Computed values

* CaHg$_{3}$ [P6$_{3}$/mmc]: r²SCAN elastic constant (C11) 51.4 GPa, elastic constant (C12) 42.4 GPa, elastic constant (C13) 33.6 GPa, elastic constant (C33) 75.1 GPa, elastic constant (C44) 13.4 GPa